crystal; case; method; ΔE_ZPE for the forward barrier from the adsorbed state [eV]; vibrational zero-point contribution to the saddle-point energy relative to the reactants at infinite separation [eV]; ZPE(adsorbed pre-reaction complex) − ZPE(separated reactants) [eV]; ZPE correction to the reaction energy from separated reactants to separated products [eV]
hydroxylated α-cristobalite SiO2(101) (single silanols, 4.9 OH/nm²); "reaction Si-O-H* + SiMe3(NMe2) → Si-O-SiMe3* + HNMe2 (next cycle's ligand exchange; following O-H* + SiCl4 → O-SiCl3* + HCl and then O-SiCl3* + H2O → O-SiCl2(OH)* + HCl and then O-SiCl2(OH)* + H2O → O-SiCl(OH)2* + HCl and then O-SiCl(OH)2* + H2O → O-Si(OH)3* + HCl; the grafted Si is bonded to one O of the surface), periodic cell with a 1.63 nm² cross section"; r²SCAN+rVV10; 0.03; 0.03; 0.00; 0.06